DFT results

Q: What does r²SCAN shifted to the HSE06 gap give for Bi₂O₃ (bismuth(III) oxide) (space group R-3c)?
A: The onset of direct absorption at 1 per μm is 3.70 eV, the calculated onset above band gap is 0.43 eV, the onset of direct absorption at 10 per μm is 3.84 eV, the direct absorption at 589 nm is 0.00 per μm and the efficiency of an ideal solar cell 0.5 μm thick by direct absorption is 0.5 %.

Q: What does r²SCAN give for La3CuAu3 (space group Imm2) (remark: metallic, and in good metals electrons carry most of the heat)?
A: The bulk over shear modulus is 5.19, the longitudinal sound speed is 2.98 km/s, the transverse sound speed is 1.16 km/s, the mean sound speed is 1.32 km/s, the Debye temperature is 133 K and the minimum lattice thermal conductivity is 0.34 W/(m K).

Q: What does r²SCAN+U give for Cr₂VO₅ (space group I4₁/amd)?
A: The volume is 11.9 Å³ per atom.

Q: What does r²SCAN give for FeCo₄Zn (space group Cmmm)?
A: The field gradient Vzz (Fe) is -1.34 ×10²¹ V/m², the field gradient's asymmetry (Fe) is 0.66, the field gradient Vzz (Zn) is 0.51 ×10²¹ V/m², the field gradient's asymmetry (Zn) is 0.62, the quadrupole coupling size (Zn) is 1.51 MHz and the highest NQR line (Zn) is 0.424 MHz.